Relaxed structures from a DFT study of interstitial Na at the Si core of the 30° Shockley partial in SiC (F-43m)

They can include metastable forms and reference structures, such as a clean host or a free molecule. Learned potentials proposed many of the starting structures, and made any amorphous part.

The defect in the perfect supercell (C288NaSi288, charge +1), relaxed in r2SCAN:
577
Lattice="16.0065 -15.0911 0 16.0065 15.0911 0 0 0 12.3218" pbc="T T T"
C 15.998 -13.208 0.001
Si 17.771 -12.583 0.004
C 12.446 -10.689 0
C 17.758 -10.694 0.007
Si 14.221 -10.061 0.001
Si 19.515 -10.06 0.026
C 8.892 -8.174 0
C 14.226 -8.175 0
C 19.552 -8.176 0.004
Si 10.67 -7.547 0
Si 16.001 -7.545 0.001
Si 21.325 -7.533 0.01
C 10.671 -5.66 0
C 16.006 -5.66 0
C 21.34 -5.647 0.004
Si 7.115 -5.033 0
Si 12.45 -5.034 0
Si 17.782 -5.029 0
Si 23.104 -4.985 0.026
C 7.114 -3.146 0
C 12.451 -3.147 0
C 17.785 -3.144 0
C 23.115 -3.117 0.007
C 28.458 -3.14 0
Si 3.556 -2.52 0.001
Si 8.893 -2.521 0
Si 14.229 -2.518 0
Si 19.561 -2.51 0.001
Si 24.9 -2.499 0.004
C 3.553 -0.633 0
C 8.894 -0.633 0
C 14.23 -0.631 0
C 19.564 -0.626 0
C 24.898 -0.62 0.001
C 30.233 -0.629 0
Si 5.332 -0.011 0.001
Si 10.675 -0.013 0.002
Si 16.009 -0.001 0
Si 21.34 0.007 0.001
Si 26.678 0.006 0.001
C 5.327 1.879 -0.001
C 10.677 1.877 0.006
C 16.009 1.886 0
C 21.342 1.891 0
C 26.676 1.89 0
Si 7.109 2.494 0.006
Si 12.458 2.509 0.003
Si 17.788 2.516 0
Si 23.12 2.519 0
Si 28.453 2.517 0.001
C 7.098 4.378 0.026
C 12.46 4.399 0.006
C 17.788 4.402 0
C 23.12 4.404 0
Si 14.242 5.031 0.002
Si 19.567 5.032 0
Si 24.898 5.032 0
C 8.909 6.94 0.026
C 14.233 6.917 0
C 19.565 6.918 0
Si 16.013 7.547 0
Si 21.344 7.546 0
Si 10.689 7.557 0.007
C 10.675 9.443 -0.001
C 16.008 9.432 0
C 21.343 9.432 0
Si 12.458 10.068 0.001
Si 17.787 10.06 0
C 17.784 11.946 0
Si 14.23 12.578 0.001
Si 16.003 15.088 0.001
Si 9 4.954 0.178
Si 15.111 -12.577 1.542
C 15.107 -10.691 1.543
C 20.441 -10.691 1.542
Si 11.557 -10.06 1.541
Si 16.878 -10.061 1.548
C 11.559 -8.175 1.54
C 16.889 -8.175 1.542
C 22.229 -8.173 1.541
Si 8.004 -7.546 1.54
Si 13.336 -7.547 1.54
Si 18.664 -7.543 1.546
C 8.004 -5.66 1.54
C 13.339 -5.661 1.54
C 18.672 -5.658 1.541
C 24.007 -5.648 1.542
Si 9.782 -5.034 1.54
Si 15.116 -5.031 1.54
Si 20.446 -5.021 1.546
Si 25.79 -5.021 1.543
C 4.447 -3.145 1.541
C 9.783 -3.147 1.54
C 15.118 -3.145 1.54
C 20.45 -3.138 1.543
C 25.788 -3.139 1.541
Si 6.225 -2.52 1.541
Si 11.563 -2.523 1.54
Si 16.895 -2.515 1.54
Si 22.225 -2.498 1.548
Si 27.568 -2.511 1.541
C 0.888 -0.63 1.54
C 6.225 -0.631 1.541
C 11.565 -0.636 1.541
C 16.897 -0.629 1.54
C 22.229 -0.618 1.543
C 27.565 -0.627 1.54
Si 2.665 -0.004 1.541
Si 8.005 -0.012 1.543
Si 13.343 -0.006 1.54
Si 18.674 0.003 1.54
Si 24.008 0.007 1.542
Si 29.344 0.001 1.541
C 2.663 1.885 1.541
C 8.009 1.878 1.546
C 13.345 1.882 1.541
C 18.676 1.888 1.54
C 24.009 1.891 1.541
C 29.341 1.886 1.541
Si 4.439 2.51 1.543
Si 15.124 2.514 1.54
Si 20.454 2.519 1.54
Si 25.787 2.518 1.541
C 15.126 4.401 1.541
C 20.454 4.404 1.54
C 25.786 4.403 1.54
Si 16.904 5.031 1.54
Si 22.232 5.032 1.54
C 11.57 6.914 1.546
C 16.899 6.917 1.54
C 22.232 6.918 1.54
Si 13.351 7.548 1.543
Si 18.678 7.547 1.54
C 13.341 9.433 1.541
C 18.675 9.432 1.54
Si 15.121 10.062 1.541
Si 20.454 10.06 1.541
C 15.118 11.947 1.541
Si 16.896 12.575 1.541
Si 24.007 -7.533 1.555
Si 9.799 2.469 1.562
C 9.844 4.358 1.633
Si 6.212 5.029 1.555
Si 11.61 5.03 1.562
C 16.003 -13.205 3.081
Si 17.779 -12.577 3.082
C 12.445 -10.69 3.081
C 17.778 -10.69 3.082
Si 14.22 -10.061 3.082
Si 19.553 -10.059 3.085
C 8.892 -8.174 3.08
C 14.225 -8.175 3.081
C 19.56 -8.173 3.082
Si 10.67 -7.547 3.08
Si 16 -7.545 3.082
Si 21.336 -7.541 3.082
C 10.671 -5.661 3.08
C 16.005 -5.659 3.081
C 21.34 -5.656 3.082
Si 7.115 -5.033 3.081
Si 12.45 -5.035 3.08
Si 17.781 -5.028 3.081
Si 23.115 -5.021 3.085
C 7.115 -3.145 3.081
C 12.452 -3.149 3.08
C 17.784 -3.143 3.081
C 23.118 -3.138 3.082
C 28.456 -3.144 3.081
Si 3.557 -2.517 3.081
Si 8.894 -2.523 3.081
Si 14.229 -2.519 3.08
Si 19.56 -2.51 3.082
Si 24.898 -2.51 3.082
C 3.557 -0.629 3.081
C 8.896 -0.635 3.082
C 14.231 -0.632 3.08
C 19.562 -0.625 3.081
C 24.897 -0.626 3.081
C 30.233 -0.629 3.081
Si -0.002 -0.001 3.081
Si 5.335 -0.003 3.081
Si 10.679 -0.019 3.086
Si 16.009 -0.002 3.08
Si 21.339 0.008 3.082
Si 26.676 0.003 3.081
C 5.336 1.886 3.08
C 10.686 1.865 3.092
C 16.011 1.885 3.08
C 21.341 1.891 3.081
C 26.675 1.887 3.081
Si 7.114 2.509 3.084
Si 12.464 2.505 3.084
Si 17.789 2.516 3.08
Si 23.119 2.519 3.081
Si 28.452 2.515 3.081
C 7.117 4.4 3.086
C 12.474 4.395 3.092
C 17.791 4.402 3.08
C 23.12 4.404 3.081
Si 8.893 5.03 3.116
Si 14.249 5.03 3.086
Si 19.568 5.033 3.08
Si 24.898 5.031 3.081
C 8.895 6.915 3.086
C 14.236 6.916 3.082
C 19.566 6.918 3.08
Si 10.677 7.547 3.084
Si 16.014 7.547 3.081
Si 21.344 7.546 3.08
C 10.671 9.432 3.08
C 16.009 9.433 3.081
C 21.343 9.432 3.081
Si 12.452 10.063 3.081
Si 17.788 10.061 3.081
C 17.786 11.948 3.081
Si 14.229 12.577 3.081
Si 15.113 -12.576 4.621
C 15.112 -10.69 4.621
C 20.45 -10.69 4.621
Si 11.556 -10.061 4.621
Si 16.887 -10.06 4.621
C 11.558 -8.175 4.621
C 16.892 -8.174 4.621
C 22.229 -8.173 4.621
Si 8.004 -7.546 4.621
Si 13.335 -7.547 4.621
Si 18.668 -7.543 4.621
Si 24.006 -7.541 4.621
C 8.004 -5.66 4.621
C 13.338 -5.661 4.621
C 18.672 -5.658 4.621
C 24.009 -5.657 4.621
Si 9.783 -5.035 4.621
Si 15.115 -5.031 4.621
Si 20.448 -5.025 4.621
Si 25.788 -5.027 4.621
C 4.447 -3.144 4.621
C 9.784 -3.149 4.621
C 15.117 -3.145 4.621
C 20.451 -3.141 4.621
C 25.787 -3.143 4.621
Si 6.225 -2.518 4.621
Si 11.564 -2.527 4.621
Si 16.894 -2.515 4.621
Si 22.227 -2.507 4.621
Si 27.567 -2.513 4.621
C 0.889 -0.629 4.621
C 6.226 -0.629 4.621
C 11.569 -0.643 4.621
C 16.896 -0.629 4.621
C 22.229 -0.624 4.621
C 27.565 -0.628 4.621
Si 2.666 -0.001 4.621
Si 8.005 -0.008 4.621
Si 13.346 -0.009 4.621
Si 18.674 0.003 4.621
Si 24.008 0.004 4.621
Si 29.344 0 4.621
C 2.667 1.886 4.621
C 8.007 1.882 4.621
C 13.35 1.879 4.621
C 18.675 1.888 4.621
C 24.008 1.889 4.621
C 29.343 1.886 4.621
Si 4.443 2.514 4.621
Si 9.789 2.5 4.621
Si 15.128 2.512 4.621
Si 20.453 2.52 4.621
Si 25.786 2.517 4.621
C 9.795 4.392 4.621
C 15.134 4.399 4.621
C 20.454 4.405 4.621
C 25.785 4.402 4.621
Si 6.219 5.032 4.621
Si 11.577 5.029 4.621
Si 16.908 5.031 4.621
Si 22.232 5.032 4.621
C 11.566 6.915 4.621
C 16.901 6.918 4.621
C 22.232 6.918 4.621
Si 13.347 7.547 4.621
Si 18.679 7.547 4.621
C 13.34 9.432 4.621
C 18.676 9.433 4.621
Si 15.12 10.062 4.621
Si 20.454 10.06 4.621
C 15.117 11.947 4.621
Si 16.896 12.576 4.621
C 10.686 1.865 6.149
C 12.474 4.395 6.149
Si 8.893 5.03 6.125
C 16.003 -13.205 6.161
Si 17.78 -12.577 6.16
C 12.445 -10.69 6.16
C 17.778 -10.69 6.159
Si 14.22 -10.061 6.159
Si 19.553 -10.059 6.157
C 8.892 -8.174 6.161
C 14.225 -8.175 6.16
C 19.56 -8.173 6.16
Si 10.67 -7.547 6.161
Si 16 -7.545 6.16
Si 21.336 -7.541 6.159
C 10.672 -5.661 6.161
C 16.005 -5.659 6.161
C 21.339 -5.656 6.16
Si 7.115 -5.033 6.161
Si 12.45 -5.035 6.162
Si 17.781 -5.028 6.16
Si 23.115 -5.021 6.157
C 7.115 -3.145 6.161
C 12.452 -3.149 6.162
C 17.784 -3.143 6.161
C 23.118 -3.138 6.159
C 28.456 -3.144 6.161
Si 3.558 -2.517 6.161
Si 8.894 -2.523 6.16
Si 14.229 -2.519 6.162
Si 19.56 -2.51 6.16
Si 24.898 -2.51 6.16
C 3.557 -0.629 6.161
C 8.896 -0.635 6.159
C 14.231 -0.632 6.162
C 19.562 -0.626 6.16
C 24.897 -0.626 6.16
C 30.233 -0.629 6.161
Si -0.002 -0.001 6.161
Si 5.335 -0.003 6.161
Si 10.679 -0.019 6.156
Si 16.009 -0.002 6.162
Si 21.339 0.008 6.159
Si 26.676 0.003 6.16
C 5.336 1.886 6.161
C 16.011 1.885 6.162
C 21.341 1.891 6.16
C 26.675 1.887 6.161
Si 7.114 2.509 6.158
Si 12.464 2.505 6.157
Si 17.789 2.516 6.161
Si 23.119 2.519 6.16
Si 28.452 2.515 6.16
C 7.117 4.4 6.156
C 17.791 4.402 6.162
C 23.12 4.404 6.161
Si 14.249 5.03 6.156
Si 19.568 5.033 6.161
Si 24.898 5.031 6.161
C 8.895 6.914 6.156
C 14.236 6.916 6.159
C 19.566 6.918 6.161
Si 10.677 7.547 6.158
Si 16.014 7.547 6.16
Si 21.344 7.546 6.161
C 10.671 9.432 6.161
C 16.009 9.433 6.161
C 21.343 9.432 6.161
Si 12.452 10.063 6.161
Si 17.788 10.061 6.161
C 17.786 11.948 6.161
Si 14.229 12.577 6.161
C 9.844 4.358 7.608
Si 15.111 -12.577 7.699
C 15.107 -10.691 7.698
C 20.441 -10.691 7.699
Si 11.557 -10.06 7.701
Si 16.878 -10.061 7.694
C 11.559 -8.175 7.701
C 16.889 -8.175 7.699
C 22.229 -8.173 7.7
Si 8.004 -7.546 7.701
Si 13.336 -7.547 7.701
Si 18.664 -7.543 7.696
Si 24.007 -7.533 7.687
C 8.004 -5.66 7.701
C 13.339 -5.661 7.702
C 18.672 -5.658 7.7
C 24.007 -5.648 7.699
Si 9.782 -5.034 7.701
Si 15.116 -5.031 7.701
Si 20.446 -5.021 7.696
Si 25.79 -5.021 7.699
C 4.447 -3.145 7.701
C 9.783 -3.147 7.701
C 15.118 -3.145 7.702
C 20.451 -3.138 7.699
C 25.788 -3.139 7.701
Si 6.225 -2.52 7.701
Si 11.563 -2.523 7.701
Si 16.895 -2.515 7.702
Si 22.225 -2.498 7.694
Si 27.568 -2.511 7.7
C 0.888 -0.63 7.701
C 6.225 -0.631 7.701
C 11.565 -0.636 7.7
C 16.897 -0.629 7.702
C 22.229 -0.618 7.698
C 27.565 -0.627 7.701
Si 2.665 -0.004 7.701
Si 8.005 -0.012 7.699
Si 13.343 -0.006 7.701
Si 18.674 0.003 7.701
Si 24.008 0.007 7.699
Si 29.344 0.001 7.701
C 2.663 1.885 7.701
C 8.009 1.878 7.696
C 13.345 1.882 7.7
C 18.676 1.888 7.702
C 24.009 1.891 7.701
C 29.341 1.886 7.701
Si 4.439 2.51 7.699
Si 9.799 2.468 7.68
Si 15.124 2.513 7.701
Si 20.454 2.519 7.701
Si 25.787 2.518 7.701
C 15.126 4.401 7.7
C 20.454 4.404 7.702
C 25.786 4.403 7.701
Si 6.212 5.029 7.687
Si 11.61 5.03 7.68
Si 16.904 5.031 7.701
Si 22.232 5.032 7.701
C 11.57 6.914 7.696
C 16.899 6.917 7.701
C 22.232 6.918 7.701
Si 13.351 7.548 7.699
Si 18.678 7.547 7.701
C 13.341 9.433 7.701
C 18.675 9.432 7.701
Si 15.121 10.062 7.701
Si 20.454 10.06 7.701
C 15.118 11.947 7.701
Si 16.896 12.575 7.701
Si 9 4.954 9.063
C 15.998 -13.208 9.24
Si 17.771 -12.583 9.238
C 12.446 -10.689 9.241
C 17.758 -10.694 9.234
Si 14.221 -10.061 9.24
Si 19.515 -10.06 9.215
C 8.892 -8.174 9.242
C 14.226 -8.175 9.241
C 19.552 -8.176 9.238
Si 10.67 -7.547 9.242
Si 16.001 -7.545 9.24
Si 21.325 -7.533 9.231
C 10.671 -5.66 9.242
C 16.006 -5.66 9.242
C 21.34 -5.647 9.238
Si 7.115 -5.033 9.241
Si 12.45 -5.034 9.242
Si 17.782 -5.029 9.241
Si 23.104 -4.985 9.215
C 7.114 -3.146 9.241
C 12.451 -3.147 9.242
C 17.785 -3.144 9.242
C 23.115 -3.117 9.234
C 28.458 -3.14 9.241
Si 3.556 -2.52 9.241
Si 8.894 -2.521 9.241
Si 14.229 -2.518 9.242
Si 19.561 -2.51 9.241
Si 24.9 -2.499 9.238
C 3.553 -0.633 9.241
C 8.894 -0.633 9.241
C 14.23 -0.631 9.242
C 19.563 -0.626 9.241
C 24.898 -0.62 9.24
C 30.233 -0.628 9.241
Si 5.332 -0.011 9.241
Si 10.675 -0.013 9.24
Si 16.009 -0.001 9.242
Si 21.34 0.007 9.24
Si 26.678 0.006 9.241
C 5.327 1.879 9.242
C 10.677 1.877 9.236
C 16.009 1.886 9.242
C 21.342 1.891 9.241
C 26.676 1.89 9.241
Si 7.109 2.494 9.235
Si 12.458 2.509 9.239
Si 17.788 2.516 9.242
Si 23.12 2.519 9.241
Si 28.453 2.517 9.241
C 7.098 4.378 9.216
C 12.46 4.399 9.236
C 17.788 4.402 9.242
C 23.12 4.404 9.241
Si 14.242 5.031 9.24
Si 19.567 5.032 9.242
Si 24.898 5.032 9.241
C 8.909 6.94 9.216
C 14.233 6.917 9.241
C 19.565 6.918 9.242
Si 16.013 7.547 9.241
Si 21.344 7.546 9.241
Si 10.689 7.557 9.235
C 10.675 9.443 9.242
C 16.008 9.432 9.241
C 21.343 9.432 9.241
Si 12.458 10.068 9.241
Si 17.787 10.06 9.241
C 17.784 11.946 9.241
Si 14.23 12.578 9.241
Si 16.003 15.088 9.241
Si 15.111 -12.577 10.782
C 15.108 -10.691 10.782
C 20.333 -10.732 10.782
Si 11.557 -10.06 10.782
Si 16.879 -10.061 10.782
C 11.559 -8.175 10.782
C 16.89 -8.175 10.782
C 22.198 -8.15 10.782
Si 8.004 -7.546 10.782
Si 13.336 -7.547 10.782
Si 18.664 -7.544 10.782
Si 24.01 -7.318 10.782
C 8.004 -5.659 10.782
C 13.339 -5.661 10.782
C 18.674 -5.659 10.782
C 24.009 -5.532 10.782
Si 9.782 -5.034 10.782
Si 15.116 -5.031 10.782
Si 20.448 -5.021 10.782
Si 25.819 -4.985 10.782
C 4.446 -3.145 10.782
C 9.783 -3.147 10.782
C 15.118 -3.145 10.782
C 20.452 -3.138 10.782
C 25.796 -3.118 10.782
Si 6.225 -2.52 10.782
Si 11.562 -2.521 10.782
Si 16.896 -2.515 10.782
Si 22.226 -2.499 10.782
Si 27.576 -2.5 10.782
C 0.882 -0.635 10.782
C 6.224 -0.632 10.782
C 11.563 -0.633 10.782
C 16.897 -0.629 10.782
C 22.23 -0.619 10.782
C 27.569 -0.62 10.782
Si 2.657 -0.014 10.782
Si 8.004 -0.009 10.782
Si 13.342 -0.004 10.782
Si 18.675 0.002 10.782
Si 24.009 0.008 10.782
Si 29.346 0.004 10.782
C 2.646 1.869 10.782
C 8.004 1.883 10.782
C 13.341 1.885 10.782
C 18.675 1.888 10.782
C 24.009 1.891 10.782
C 29.343 1.888 10.782
Si 4.415 2.47 10.782
Si 9.792 2.493 10.782
Si 15.122 2.514 10.782
Si 20.454 2.519 10.782
Si 25.787 2.519 10.782
C 9.814 4.379 10.782
C 15.122 4.401 10.782
C 20.454 4.404 10.782
C 25.787 4.403 10.782
Si 6.01 4.954 10.782
Si 11.584 5.028 10.782
Si 16.902 5.031 10.782
Si 22.232 5.032 10.782
Na 7.999 5.662 10.782
C 11.564 6.917 10.782
C 16.899 6.917 10.782
C 22.232 6.918 10.782
Si 13.347 7.548 10.782
Si 18.678 7.546 10.782
C 13.341 9.433 10.782
C 18.675 9.432 10.782
Si 15.121 10.061 10.782
Si 20.454 10.059 10.782
C 15.116 11.946 10.782
Si 16.894 12.572 10.782
